At the HSE06 level, C at an interstitial site near the interface between (0001)-oriented 4H-SiC and its Al₂O₃ overlayer (a-Al₂O₃/4H-SiC(000-1) C-face, interface 2, 4.4 Å into the a-Al₂O₃, q = +2: 1 Al + 2 O neighbours, q = -2: 3 Al + 1 O neighbours) (remark: one site in one model; includes a wider rearrangement of the stack; the defect moves or rebonds away from this site; this method missed its lab check) shows an effective correlation energy U_eff at charge state -1 of 0.54 eV.
At the RPBE//rev-vdW-DF2 level, the reaction CHC(C)O* → CCO* + CH* on Al/Ru-terminated RuAl(110) (remark: not checked against measurements) shows a surface reaction energy ΔE, each adsorbate in its own cell of -0.87 eV.
According to PBEsol, a single Mn atom adsorbed at an A-type, square-microfaceted step of Ti(0001) (remark: the same calculation in r2SCAN+rVV10 missed its lab check on barriers; the adatom is metastable, as it's lower once it enters or rearranges the surface; it may sink or react before it hops; a lower route may have been missed; the program warned about an electronic state; functionals disagree on its spin) has an Ea for hopping along the step foot of 0.598 eV.
At the r2SCAN level, an O atom (bonded to 1 Ga and 2 Zn; 2.81 Å from the defect) at an O vacancy holding two H (charge 0; as two H on metals; the missing O was bonded to 1 Ga and 3 Zn; nearest metals Ga at 1.8 Å, Zn at 2.0 Å, Zn at 2.7 Å, Zn at 2.8 Å and Zn at 3.1 Å) in amorphous gallium-zinc oxide (1:5 Ga:Zn) (remark: such values missed their lab check; a learned potential made the glass) shows a NQCC C_Q for ¹⁷O of 4.94 MHz and a quadrupolar asymmetry parameter ηQ of 0.52.